gaseous VF4, name: vanadium tetrafluoride; binary-encounter-Bethe (BEB) theory on G0W0 levels//ωB97X-D3(BJ) (remark: not checked against measurements; a structure keeps a stray imaginary mode); total electron-impact ionization cross section at 100 eV 7.78 Å²; total electron-impact ionization cross section at 200 eV 7.32 Å²; total electron-impact ionization cross section at 500 eV 4.95 Å²; total electron-impact ionization cross section at 1000 eV 3.18 Å²
vertically stacked bilayer of HfSSe over HfSe$_2$ (HfSSe ordered S-Hf-Se from below) in AbC CbA stacking, anion positions in capital letters, lowest plane first, strained to remove the lattice mismatch; r²SCAN+rVV10 (remark: not checked against measurements); total energy relative to the AbC AcB stacking 64.42 meV per unit cell; vertical separation between the closest atomic planes of neighboring layers 3.657 Å; potential step ΔV (upper minus lower vacuum) -69.5 mV
pristine RuAl (110) facet, N atom (in C8H24N4Ta; bonded to 2 C and Ta; N-C 1.45 Å, N-Ta 2.04 Å) of reacted Ta(NMe2)5 (split into C8H24N4Ta (on Al and Ru), C2H5N (on Al and Ru) and H (on Ru)), surface concentration Γ = 1.00 nm⁻²; RPBE ΔSCF on r²SCAN+rVV10 geometries (remark: not checked against measurements; other products may be lower; the hole is probably overscreened in this small cell; a charge-transfer final state, so the main line may lie higher); core-level N 1s binding-energy shift (relative to N bonded to 2 C and Ta in gaseous Ta(NMe2)5, a mean over 5 such atoms, after adding the adsorbate-free surface's work function) 0.05 eV
surface reaction RuCl2(CO)3(ads) → RuCl2(CO)2(ads) + CO(ads) on CH3-covered Ru(0001) (3.9 CH3 per nm²), cell cross-section 1.02 nm^2; RPBE//rev-vdW-DF2 (remark: it may split as it lands); transition-state energy relative to the adsorbed reactant 0.38 eV
GaSb (space group F-43m, no. 216), H interstitial at the Ga-core 30° Shockley partial dislocation, Burgers vector 1/6⟨112⟩, line along ⟨110⟩, glide plane (111), core structure: glide set, with its core atoms paired along the line, one defect per 17.3 Å of line; r²SCAN (remark: not checked against measurements); (+1/-1) transition level above the bulk valence band maximum for the defect in bulk material 0.31 eV
Σ89 (994)[1-10] symmetric tilt grain boundary in bcc Ta; LAK + Landauer transport (remark: the same calculation in r2SCAN missed its lab check; may depend on the cell's size); Sharvin-corrected specific resistance 1.16 fΩ m²; mean probability of electron backscattering at the interface 65.3 %; Landauer conductance per unit area 0.5648 ×10¹⁵ S/m²
OsAl (space group Pm-3m, no. 221), antimony substitutional on aluminum, rich limits from the elemental reference phases or the onset of spontaneous vacancy formation, neglecting secondary compound phases; RPBE on r²SCAN geometries (remark: not checked against measurements); dissolution energy of Sb from bulk Sb (Os-rich) 1.18 eV; dissolution energy of Sb from bulk Sb (Al-rich) 1.90 eV
aqueous reaction H3PO4 + H8O7Si5 (SMILES O[Si]12O[SiH2]O[SiH](O[SiH2]O1)O[SiH2]O2) → H2O + H9O10PSi5 (SMILES O=P(O)(O)O[Si]12O[SiH2]O[SiH](O[SiH2]O1)O[SiH2]O2), undissociated species, c = 1 mol/L, pure H2O as implicit solvent only; PBE0-D3(BJ)/SMD//B3LYP-D4 (remark: checked against only a few measurements); reaction free energy at 25 °C 15.1 kJ mol⁻¹
a-InZnO (In:Zn = 1:5), Zn atom (bonded to 4 O; 2.44 Å from the defect) at interstitial H (charge +1; as a hydroxyl; nearest metals Zn at 2.3 Å, Zn at 2.4 Å, Zn at 2.8 Å, Zn at 2.8 Å and Zn at 2.8 Å); HSE06 on r²SCAN geometries (remark: such values missed their lab check; a learned potential made the glass); ⁶⁷Zn quadrupole coupling constant (C_Q) -26.7 MHz
elementary step *HCOOH → *COOH + *H on Ir(211) in the presence of 1.6 adsorbed MeCp per nm², 1.82 nm² of surface per periodic cell; harmonic transition-state theory on optB88-vdW//rev-vdW-DF2 (remark: the same calculation in rev-vdW-DF2 missed its lab check on clean surfaces' barriers); log10 k$_f$(200 °C) in s⁻¹ 10.8; log10 k$_f$(300 °C) in s⁻¹ 11.1; log10 k$_f$(400 °C) in s⁻¹ 11.3; common logarithm of the rate constant of the back reaction in s⁻¹ per site, at 300 °C and unit coverages 2.2
4H-SiC, vanadium substitutional on silicon paired with a silicon-on-carbon antisite defect, 4H polytype, charge +2, spin 1/2, on the hexagonal site of C and the hexagonal site of Si, about Cs symmetry, nucleus: Si with 4 C at 1.86 to 1.93 Å and 1 V at 2.64 Å, 2.64 Å from the atom with the most spin; DD-PBE0 on HSE06 geometries (remark: the isotropic part lacks core polarization); A$_{iso}$(²⁹Si) -7.46 MHz; ²⁹Si anisotropic HFCC A$_{aniso}$ (A∥ = A$_{iso}$ + 2A_aniso) 0.29 MHz
α-PdCl$_2$ (110), reaction Pd* + 2 Cl* + 2 PEt3(g) → Pd vacancy + PdCl2(PEt3)2(g) at a top Pd atom (originally bonded to 4 Cl), simulation cell with a 1.55 nm² cross-section parallel to the surface; rev-vdW-DF2//r²SCAN+rVV10 (remark: not checked against measurements); net reaction energy per atom removed -0.39 eV
RhAl (space group Pm-3m, no. 221), Y in solid solution, rich limits from the elemental reference phases or the onset of spontaneous vacancy formation, neglecting secondary compound phases; optB86b-vdW on r²SCAN geometries (remark: the same calculation in r2SCAN missed its lab check; may not be converged with the cell's size; this route is in doubt); equilibrium activation energy for diffusion by the Rh vacancy mechanism, relative to its most stable site (Rh-rich limit) 9.18 eV; equilibrium activation energy Q for diffusion via Rh vacancies in the Al-rich limit, measured from its lowest-energy site 3.98 eV
single Pd_Si defect 1.9 Å beneath the Si-terminated PtSi(011) surface, axis convention b < a < c; r²SCAN+rVV10 on rescaled rev-vdW-DF2 geometries (remark: the same calculation in rev-vdW-DF2 missed its lab check on pure metals); E$_{sub}$ (Pd replacing Si, solid Pd and Si as references) 1.16 eV; ΔE$_{seg}$ (this site minus the equivalent site at 5.1 Å depth) 0.20 eV
alpha-Al$_2$O$_3$ (space group R-3c, no. 167), zirconium substitutional on aluminum paired with a lanthanum substitutional on aluminum, charge -1, spin 1, about C1 symmetry, nucleus: Zr with 6 O at 2.08 to 2.24 Å, part of the defect and with the most spin; DD-PBE0 on HSE06 geometries (remark: not checked against measurements); ⁹¹Zr nuclear quadrupole coupling constant (NQCC) -37.3 MHz
quartz (SiO$_2$) (space group P3$_2$21, no. 154), technetium substitutional on silicon, total magnetic moment 3 μB for q = -2 and 4 μB for q = -3, metastable configuration at q = -2; DD-r²SCAN (remark: an unsure charge correction; such barriers missed their lab check, and real ones can be far lower); classical barrier for electron capture at charge state -2 (configuration-coordinate diagram) 0.01 eV; Marcus electron-capture barrier, q = -2 0.01 eV
Os (space group P6$_3$/mmc, no. 194), Sn in solid solution; r²SCAN (remark: this method missed its lab check on differences between solutes); Q$_{vac}$ (equilibrium, from the most stable site) 5.83 eV
amorphous oxide with a metal composition of In:Ga:Zn = 2:1:3, In atom (bonded to 6 O at 2.08 to 2.35 Å), defect-free, melt-quenched sample 4; r²SCAN with semicore states (remark: such values missed their lab check, which had only other elements; a learned potential made the glass); ¹¹⁵In quadrupolar coupling constant C_Q 301 MHz
a-InZnO (In:Zn = 1:3), Zn atom (bonded to 3 O and 1 H; to 3 O without the defect; 1.66 Å from the defect) at an O vacancy with one H 3.0 Å away (charge -1; as H on metal; the missing O was bonded to 1 In and 3 Zn; the metals nearest to the vacant site are Zn at 1.4 Å, Zn at 1.5 Å, In at 2.1 Å, Zn at 2.5 Å and Zn at 3.2 Å); HSE06 on r²SCAN geometries (remark: such values missed their lab check; a learned potential made the glass; it may ionize in a larger cell; metals trap two of the electrons, and in HSE06 such forms are almost never as stable as charge +1); ⁶⁷Zn quadrupole coupling constant (C_Q) 45.5 MHz
HI* → H* + I* on PF$_3$-precovered Mo(110) (3.6 PF$_3$/nm²), 1.12 nm² of surface per periodic cell; rev-vdW-DF2 (remark: this method missed its lab check on clean surfaces' barriers; any barrier to entering the layer is left out; the saddle is mainly another motion than the bond's breaking); transition-state level on the energy profile, with the gas-phase reactant as zero -0.99 eV
AuAl2 (space group Fm-3m), Cr migration by the vacancy mechanism, on Al's site, paired with a vacancy of Al; PBEsol on r²SCAN geometries (remark: not checked against measurements; activation energies built on it missed their lab check); E$_m$ (3D) 1.08 eV; highest saddle-point energy for solute jumps, relative to the most stable solute–vacancy pair 1.20 eV
hydroxylated monoclinic HfO2(001), with 7.6 bridging OH per nm², Cl atom (in AlCl2; bonded to Al) of the adsorbed product of the step O-H* + AlCl3 → O-AlCl2* + HCl, coverage 0.95 per nm²; r²SCAN ΔSCF on r²SCAN+rVV10 geometries (remark: not checked against measurements; the product may have lower forms); Cl 2p3/2 binding energy minus that of Cl bonded to Al in gaseous AlCl$_3$ -2.90 eV; initial-state contribution to the Cl 2p3/2 core-level shift relative to Cl bonded to Al in gas-phase AlCl$_3$ -1.84 eV; final-state effect on the Cl 2p3/2 core-electron binding energy shift from Cl bonded to Al in gaseous AlCl$_3$ -1.06 eV
AlN, lithium substitutional on aluminum paired with a carbon substitutional on nitrogen, charge -2, spin 1/2, about C3v symmetry, nucleus: Al with 4 N at 1.83 to 1.91 Å, 4.88 Å from the atom with the most spin, mean of 3 alike; PBEsol on HSE06 geometries; aluminum-27 nuclear quadrupole coupling eQV_zz/h -5.41 MHz; N↑ − N↓ in the atom's Voronoi cell 0.002 electrons
amorphous InGaZnO4 (cooled at 3 K/ps), Ga atom (bonded to 4 O; 2.75 Å from the defect) at an O vacancy with one H 2.2 Å away (charge -1; as H on metal; the missing O was bonded to 1 In, 1 Ga and 2 Zn; the metals nearest to the vacant site are Ga at 1.7 Å, Zn at 1.8 Å, Zn at 2.3 Å, In at 2.4 Å and Zn at 2.9 Å); HSE06 on r²SCAN geometries (remark: such values missed their lab check; a learned potential made the glass; metals trap two of the electrons, and in HSE06 such forms are almost never as stable as charge +1); ⁷¹Ga quadrupolar coupling constant C_Q -8.7 MHz
the gas-phase reaction WCl4(NMe2)2 → WCl3(NMe2)2 + Cl; a collision-limit estimate on CCSD(T)//PBE0-D3(BJ) (remark: not checked against measurements); upper-limit estimate of log10(k$_∞$ / s⁻¹) at T = 300 °C -5.7; upper-limit estimate of log10(k$_∞$ / s⁻¹) at T = 400 °C -2.3
TaB$_2$ (space group P6/mmm, no. 191), interstitial silicon diffusion; optB86b-vdW on r²SCAN geometries (remark: not checked against measurements); true interstitial energy above the ground-state configuration on a host lattice site 3.06 eV
T-phase (P42/nmc) ZrO$_2$ (101) film with 6 layers of metal ions and vacuum on both sides, indexed on a 3.6 × 3.6 × 5.2 Å cell, clean surfaces, 1 Sn substituting for Zr per 45 Å² cell, dopants in the surface cation layer; one-shot HSE06 on r²SCAN+rVV10 orbitals and geometries (remark: not checked against measurements); solution energy (taking up rutile SnO2 and giving off monoclinic ZrO2) 0.350 eV per Sn
the aqueous oxidation of the Si-C bond of Si(OH)F2-CH3 (a cluster model of a low-k organosilicate) by H2O2, 3 further explicit waters, etchant at 1 mol/L, multistep oxidation; ωB97M-V/C-PCM//B3LYP-D4 (remark: this method missed its lab check); reactant-complex free energy at 25 °C, referenced to the free reactants 25.2 kJ mol⁻¹; relative Gibbs energy of the intermediate adduct (25 °C, separated reactants taken as zero) 69.5 kJ mol⁻¹; Gibbs free energy of the product complex relative to the separated reactants at 25 °C -312.4 kJ mol⁻¹
hydroxylated anatase TiO2(001), with 4.7 terminal OH per nm², O atom (in Br2HOTi; bonded to H and Ti, and to Ti of the surface) of the adsorbed product of the step O-TiBr3* + H2O → O-TiBr2(OH)* + HBr (earlier: TiBr4 binds at O-H and loses Br as HBr), coverage 0.78 per nm²; PBEsol ΔSCF on r²SCAN+rVV10 geometries (remark: its lab check passed, but had no case like this; the real surface's full reconstruction is left out; the product may have lower forms); BE(O 1s) relative to E$_{vac}$ of the surface prior to adsorption (single-line experimental calibration) 537.24 eV; O 1s core-level shift with respect to the substrate line 1.55 eV
ZnO, missing oxygen atom paired with a silicon substitutional on zinc, net spin moment: 1 μB for charge +3, 0 μB for charge +2; r²SCAN (remark: one charge is never the lowest (negative U); the pair isn't bound at some charges; such barriers missed their lab check, and real ones can be far lower); Marcus electron-capture barrier, q = +3 0.01 eV; hole capture barrier E$_b$ (classical, CCD, initial charge state q = +2) 0.12 eV; Marcus barrier height for hole trapping at the defect with charge +2 0.11 eV
Ge, sulfur on a lattice site paired with carbon on a lattice site, at the measured lattice, charge +1, spin 1/2, about C3v symmetry, nucleus: S with 3 Ge at 2.40 Å, part of the defect, 3.29 Å from the atom with the most spin; HSE (remark: the isotropic part lacks core polarization); ³³S hfcc a$_{iso}$ 24.6 MHz; dipolar part T of the ³³S hyperfine tensor (A∥ = A$_{iso}$ + 2T) 1.42 MHz
Mo2C (space group Pbcn), O migration by the interstitial mechanism, in the slowest direction, along [100]; PBEsol + harmonic transition-state theory on rescaled r²SCAN geometries and vibrations (remark: not checked against measurements; the lowest interstitial has a host atom off its site, which may take a high barrier to reach; in the undisturbed crystal it would dissolve less, bind to vacancies more strongly and perhaps move faster; most of the impurity would be trapped at vacancies, so a measured diffusivity would be lower; reaching this path from the most stable site may cost more); log10 of the diffusion coefficient in m²/s at 100 °C -33.7; log10 of the diffusion coefficient in m²/s at 400 °C -21.6; log10 of the diffusion coefficient in m²/s at 800 °C -16.0; Arrhenius activation energy E$_a$ of diffusion at 400 °C 2.01 eV; base-10 logarithm of the Arrhenius prefactor for diffusion in m²/s at 400 °C -6.6